| Crystal | System | Functional | Remark | Thermochemical threshold E$_{th}$(0 K) [eV] |
|---|---|---|---|---|
| gas-phase dissociative electron attachment e⁻ + InH(NMe2)2 → InH(NMe2) + NMe2⁻ | - | PBE0-D3(BJ)//ωB97X-D3(BJ) | not checked against measurements | 1.93 |
| gas-phase dissociative ionization e⁻ + SeMe(iPr) → Se(iPr)⁺ + CH3 + 2 e⁻ | - | CCSD(T)//ωB97X-D3(BJ) | not checked against measurements | 11.20 |
| process IrBr$_{3}$(g) + e⁻ → IrBr$_{2}$(g) + Br⁺(g) + 2e⁻ | - | r²SCAN-D4//ωB97X-D3(BJ) | not checked against measurements | 14.14 |
| gas-phase dissociative electron attachment e⁻ + BCl(OH)2 → BCl(OH)⁻ (as loosely held pieces) + OH | - | B2GP-PLYP-D3(BJ)//ωB97X-D3(BJ) | not checked against measurements | 4.32 |
| gas-phase dissociative ionization e⁻ + Ti(allyl)Cl3 → TiCl3⁺ + allyl + 2 e⁻ | - | B2GP-PLYP-D3(BJ)//ωB97X-D3(BJ) | not checked against measurements | 10.79 |
| the gas-phase ion-pair formation e⁻ + Mo(NtBu)(NH2) → Mo(NH2)⁻ + NtBu⁺ (rearranged) + e⁻ | - | B2GP-PLYP-D3(BJ)//ωB97X-D3(BJ) | not checked against measurements | 10.51 |
| the gas-phase ion-pair formation e⁻ + Hf(NH2)(NMe2)3 → Hf(NH2)(NMe2)2⁺ + NMe2⁻ + e⁻ | - | PBE0-D3(BJ)//ωB97X-D3(BJ) | not checked against measurements | 8.93 |
| the gas-phase dissociative electron attachment e⁻ + InH3(CO) → InH2(CO)⁻ + H | - | PBE0-D3(BJ)//ωB97X-D3(BJ) | not checked against measurements | 1.48 |
| AlCl2(C2H4)⁺ + Cl + 2e⁻ channel in electron ionization of gaseous AlCl3(C2H4) | - | ωB97M-V//ωB97X-D3(BJ) | not checked against measurements | 11.58 |
| dissociative electron attachment to gas-phase Ge$_{2}$H$_{6}$ yielding GeH$_{2}$(GeH$_{3}$)⁻ + H | - | CCSD(T)//ωB97X-D3(BJ) | not checked against measurements | 1.43 |
| gas-phase dissociative electron attachment e⁻ + Si(CH2Ph)(OMe)3 → Si(CH2Ph)(OMe)2⁻ + OCH3 | - | ωB97M-V//ωB97X-D3(BJ) | not checked against measurements | 3.74 |
| reaction FeCl(CO)$_{2}$(g) + e⁻ → Fe(CO)$_{2}$⁺(g) + Cl⁻(g) + e⁻ | - | r²SCAN-D4//ωB97X-D3(BJ) | not checked against measurements; a ground state's spin is unsure | 7.44 |
| reaction PF$_{2}$Br(g) + e⁻ → PF$_{2}$⁺(g) + Br⁻(g) + e⁻ | - | ωB97M-V//ωB97X-D3(BJ) | not checked against measurements | 8.45 |
| gas-phase dissociative electron attachment e⁻ + ZnCl(NEt2) → Zn(NEt2) + Cl⁻ | - | r²SCAN-D4//ωB97X-D3(BJ) | not checked against measurements | 1.05 |
| the gas-phase dissociative electron attachment e⁻ + Ge(OMe)2 → Ge(OMe)⁻ + OCH3 | - | B2GP-PLYP-D3(BJ)//ωB97X-D3(BJ) | not checked against measurements | 3.39 |
| dissociative electron attachment to gas-phase VS yielding S⁻ and V | - | ωB97M-V//ωB97X-D3(BJ) | not checked against measurements; a ground state's spin is unsure | 1.98 |
| the gas-phase ion-pair formation e⁻ + RhCp(C2H4)(CO) → RhCp(CO)⁻ + C2H4⁺ + e⁻ | - | r²SCAN-D4//ωB97X-D3(BJ) | not checked against measurements | 10.70 |
| the gas-phase dissociative ionization e⁻ + Rh(iPr-amd)(CO) → Rh(CO)⁺ + iPr-amd + 2 e⁻ | iPr-amd: N,N'-diisopropylacetamidinato | B2GP-PLYP-D3(BJ)//ωB97X-D3(BJ) | not checked against measurements | 11.49 |
| dissociative electron ionisation of an isolated SeF molecule (products: Se, F⁺, 2 e⁻) | - | CCSD(T)//ωB97X-D3(BJ) | not checked against measurements | 20.68 |
| gas-phase dissociative electron attachment e⁻ + SiPh(OMe)3 → Si(OMe)3 + Ph⁻ | - | ωB97M-V//ωB97X-D3(BJ) | not checked against measurements | 3.56 |
| gas-phase dissociative attachment (e + Si(SH)$_{2}$ → SH⁻ + Si(SH)) | - | CCSD(T)//ωB97X-D3(BJ) | not checked against measurements | 1.27 |
| reaction TaCl$_{4}$(OH)(g) + e⁻ → TaCl$_{3}$(OH)⁺(g) + Cl⁻(g) + e⁻ | - | PBE0-D3(BJ)//ωB97X-D3(BJ) | not checked against measurements | 7.00 |
| gas-phase DEA channel Zr(OH) + e⁻ → Zr⁻ + OH | - | ωB97M-V//ωB97X-D3(BJ) | not checked against measurements; an atom's spin-orbit lowering may be too small | 4.89 |
| gas-phase dissociative ionization e⁻ + RuCpMe(CO)2 → RuCpMe(CO)⁺ + CO + 2 e⁻ | - | r²SCAN-D4//ωB97X-D3(BJ) | not checked against measurements | 9.56 |